Calculated properties

An I atom (bonded to Ti, and to Co and Si of the surface; one of 2 alike) of intact adsorbed TiI4 on uncovered (111) face of CoSi$_2$ with a terminal silicon–cobalt–silicon trilayer (coverage 0.91 per nm²) was studied in r2SCAN ΔSCF on r2SCAN+rVV10 geometries (remark: its lab check passed, but had no case like this; partly dissociated, with a bond stretched by over 18%; at best metastable, as a reacted form is lower), where its I 3d5/2 core-level binding energy relative to E$_F$ (calibrated against one experimental peak) equals 619.71 eV.
Within HSE06 ΔSCF on r2SCAN+rVV10 geometries, an I atom (bonded to Si) of intact adsorbed SiH2I2 on hydroxylated monoclinic ZrO2(-111), with 4.5 bridging OH per nm² (coverage 0.75 per nm²) (remark: its lab check passed, but had no case like this; at best metastable, as a reacted form is lower; a bond of the surface opens) is found to have an I 3d5/2 binding energy (referenced to the vacuum level of the adsorbate-free surface, calibrated to one measured line) of 623.29 eV.